Calculated properties

Cd₂CsSe₃ [C2, #5] was studied in r²SCAN+rVV10, where its density equals 5.01 g/cm³, its energy above competing phases equals 50 meV/atom and its cohesive energy equals 2.79 eV/atom.
Within r²SCAN+U, Mn3O2(PO4)2 [P-1] is found to have a density of 3.92 g/cm³.
Os₂W₂Ta₅ [C2/m, #12] was studied in PBE, where its density equals 18.20 g/cm³, its energy above competing phases equals 58 meV/atom, its cohesive energy equals 8.48 eV/atom and its states at Fermi level equals 0.46 per eV per atom.
Within r2SCAN, Co₃Mo₂Si [P6₃/mmc, #194] is found to have a density of 9.23 g/cm³, an energy above competing phases of 28 meV/atom, a cohesive energy of 5.20 eV/atom and a states at Fermi level of 1.00 per eV per atom.
RuFeSr₂O₆ [C2/m, #12] was studied in r²SCAN+U, where its density equals 5.89 g/cm³ and its energy above competing phases equals -60 meV/atom.
Within PBEsol, U₂Fe₃Rb₂O₁₀ [P1, #1] is found to have a density of 6.64 g/cm³ and a states at Fermi level of 0.84 per eV per atom.
Within r²SCAN+U, MnNiBeO₄ [P4₁22, #91] is found to have a density of 5.08 g/cm³ and an energy above competing phases of 88 meV/atom.
In the lab, AgVO3 (orthorhombic) shows a density of 5200 kg/m³, or 5.2 g/cm³. AgVO₃ (silver metavanadate) [C2/c, #15] was studied in r2SCAN, where its density equals 4.55 g/cm³, its energy above competing phases equals 65 meV/atom and its cohesive energy equals 5.00 eV/atom.
Within r²SCAN+U, Fe₅Li₂O₈ [P1, #1] is found to have a density of 3.78 g/cm³ and an energy above competing phases of 82 meV/atom.
Pb₂Ni₂Mg₁₃ [I4/mmm, #139] was studied in r2SCAN, where its density equals 3.91 g/cm³, its energy above competing phases equals 33 meV/atom, its cohesive energy equals 2.26 eV/atom and its states at Fermi level equals 0.29 per eV per atom.
Within r2SCAN, Be₈Mn₄Sc [I4/mmm, #139] is found to have a density of 4.17 g/cm³, an energy above competing phases of 78 meV/atom, a cohesive energy of 3.79 eV/atom and a states at Fermi level of 0.50 per eV per atom.
Within r²SCAN+U, Cr₄Rb₃F₁₂ [P1, #1] is found to have a density of 4.07 g/cm³.